First-principles data

NaNi2(SeO4)2(OH)·H2O (Cm) | r2SCAN+U | average Bader charge of Na: 0.91 e | average Bader charge of Ni: 1.40 e | average Bader charge of H: 0.65 e | average Bader charge of Se: 2.97 e | average Bader charge of O: -1.16 e
Ag4MgF7 (C2/m) | r²SCAN | average Bader charge of Ag: 0.89 e | average Bader charge of Mg: 1.79 e | average Bader charge of F: -0.77 e
Fr3Cu2Cl6 (I4/mmm) | r2SCAN+rVV10 | average Bader charge of Fr: 0.87 e | average Bader charge of Cu: 0.84 e | average Bader charge of Cl: -0.72 e
AuSn3P2 (I4/mmm) | r²SCAN | average Bader charge of Au: -0.80 e | average Bader charge of Sn: 0.87 e | average Bader charge of P: -0.91 e
SrAl2Sn2 (I4/mmm) | r²SCAN | average Bader charge of Sr: 1.43 e | average Bader charge of Al: 0.99 e | average Bader charge of Sn: -1.70 e
RbPdH3 (P63/mmc) | r²SCAN | average Bader charge of Rb: 0.80 e | average Bader charge of Pd: 0.03 e | average Bader charge of H: -0.28 e
TlFe(CO3)2 (R-3) | r2SCAN+U | average Bader charge of Tl: 0.87 e | average Bader charge of Fe: 2.04 e | average Bader charge of C: 2.38 e | average Bader charge of O: -1.28 e
Tl2Mn2SnS6 (C2/m) | r²SCAN | average Bader charge of Tl: 0.63 e | average Bader charge of Mn: 1.35 e | average Bader charge of Sn: 1.69 e | average Bader charge of S: -0.94 e
Ba4GeSi (R-3m) | r²SCAN | average Bader charge of Ba: 1.13 e | average Bader charge of Ge: -2.25 e | average Bader charge of Si: -2.27 e
Cu3SbSe4 (Pmn21) | r²SCAN | average Bader charge of Cu: 0.44 e | average Bader charge of Sb: 1.03 e | average Bader charge of Se: -0.59 e
Ca3Fe4P4 (I-43m) | r²SCAN | average Bader charge of Ca: 1.38 e | average Bader charge of Fe: 0.31 e | average Bader charge of P: -1.35 e
Ti5AuAl2 (I4/mmm) | r²SCAN | average Bader charge of Ti: 0.82 e | average Bader charge of Au: -2.37 e | average Bader charge of Al: -0.86 e
Na3PaCl7 (Cm) | r2SCAN+rVV10 | average Bader charge of Na: 0.89 e | average Bader charge of Pa: 2.52 e | average Bader charge of Cl: -0.74 e
ZrW6Mo (P4/mmm) | r²SCAN | average Bader charge of Zr: 1.26 e | average Bader charge of W: -0.24 e | average Bader charge of Mo: 0.16 e
RhICl2 (C2/m) | r2SCAN+rVV10 | average Bader charge of Rh: 0.75 e | average Bader charge of I: 0.05 e | average Bader charge of Cl: -0.40 e
Ba8Au2InN (Cmmm) | r²SCAN | average Bader charge of Ba: 0.90 e | average Bader charge of Au: -1.60 e | average Bader charge of In: -2.11 e | average Bader charge of N: -1.89 e
CeTc4P2 (Cmmm) | r²SCAN | average Bader charge of Ce: 1.54 e | average Bader charge of Tc: 0.05 e | average Bader charge of P: -0.88 e
Zr2NiAs2 (P63/mmc) | r²SCAN | average Bader charge of Zr: 1.64 e | average Bader charge of Ni: -0.50 e | average Bader charge of As: -1.39 e
Ni3CuAl2 (Cmmm) | r²SCAN | average Bader charge of Ni: -1.06 e | average Bader charge of Cu: -0.49 e | average Bader charge of Al: 1.84 e
MnNi5Se (P4/mmm) | r²SCAN | average Bader charge of Mn: 0.72 e | average Bader charge of Ni: -0.04 e | average Bader charge of Se: -0.51 e
MoP2O6(P2O7) (P212121) | r²SCAN | average Bader charge of Mo: 2.99 e | average Bader charge of P: 3.86 e | average Bader charge of O: -1.42 e
CoS2 (Pnma) | r²SCAN | average Bader charge of Co: 0.75 e | average Bader charge of S: -0.37 e
Ti8Ge2C3N3 (P-3m1) | r²SCAN | average Bader charge of Ti: 1.66 e | average Bader charge of Ge: -1.04 e | average Bader charge of C: -1.88 e | average Bader charge of N: -1.86 e
Na3Y2MnSe6 (C2/m) | r²SCAN | average Bader charge of Na: 0.86 e | average Bader charge of Y: 1.97 e | average Bader charge of Mn: 1.25 e | average Bader charge of Se: -1.29 e
Mg14ZnGa (Amm2) | r²SCAN | average Bader charge of Zn: -2.87 e | average Bader charge of Ga: -2.74 e
K2Pd(OH)6 (R-3) | r²SCAN | average Bader charge of K: 0.87 e | average Bader charge of Pd: 1.54 e | average Bader charge of O: -1.13 e | average Bader charge of H: 0.58 e
Li2Tl(CO3)(PO4) (P21/m) | r²SCAN | average Bader charge of Li: 0.92 e | average Bader charge of Tl: 1.74 e | average Bader charge of C: 2.35 e | average Bader charge of P: 3.87 e | average Bader charge of O: -1.40 e
Rb2CaVCl6 (Fm-3m) | r2SCAN+U+rVV10 | average Bader charge of Rb: 0.89 e | average Bader charge of Ca: 1.58 e | average Bader charge of V: 1.46 e | average Bader charge of Cl: -0.80 e
Cs3TlTe4 (Immm) | r2SCAN+rVV10 | average Bader charge of Cs: 0.77 e | average Bader charge of Tl: 0.36 e | average Bader charge of Te: -0.67 e
Ta3Nb2W3 (Immm) | r²SCAN | average Bader charge of Ta: 0.37 e | average Bader charge of Nb: 0.45 e | average Bader charge of W: -0.66 e
ScMn4Pd15 (P4/mmm) | r²SCAN | average Bader charge of Sc: 1.67 e | average Bader charge of Mn: 0.97 e | average Bader charge of Pd: -0.37 e
NbV2Ir (Ama2) | r²SCAN | average Bader charge of Nb: 0.75 e | average Bader charge of V: 0.80 e | average Bader charge of Ir: -2.35 e